r2SCAN+rVV10 run on hexagonal Mo3B2S9 (No. 189) finished: magnetic moment per atom = 0.00 Bohr magnetons per atom
r2SCAN+rVV10 run on tetragonal InHgTlTe4 (No. 82) finished: magnetic moment per atom = 0.00 Bohr magnetons per atom
HSEsol run on monoclinic Zn30OTe24S5 (No. 8) finished: magnetic moment per atom = 0.00 Bohr magnetons per atom
r2SCAN+rVV10 run on orthorhombic Pt3Ba3Li3Cs (No. 63) finished: magnetic moment per atom = 0.00 Bohr magnetons per atom
r2SCANh run on Sr2MnGe3(PO4)6 (P-1) (remark: the magnetic order is undecided) finished: magnetic moment per atom = 0.14 Bohr magnetons per atom
r2SCAN+rVV10 run on BaZrBi (I4/mmm) finished: magnetic moment per atom = 0.00 Bohr magnetons per atom
r2SCAN run on orthorhombic AlCuNi2 (No. 51) finished: magnetic moment per atom = 0.00 Bohr magnetons per atom
r2SCAN run on hexagonal NiScAs (No. 189) finished: magnetic moment per atom = 0.00 Bohr magnetons per atom
r2SCAN run on trigonal V2MgRb2Cs4PoO8 (No. 164) finished: magnetic moment per atom = 0.00 Bohr magnetons per atom
r2SCAN+rVV10 run on cubic TlRh (No. 221) finished: magnetic moment per atom = 0.00 Bohr magnetons per atom
r2SCAN run on tetragonal NiSr2O4 (No. 139) (remark: the magnetic order is undecided) finished: magnetic moment per atom = 0.09 Bohr magnetons per atom
r2SCAN run on monoclinic IrCo3 (No. 13) finished: magnetic moment per atom = 1.49 Bohr magnetons per atom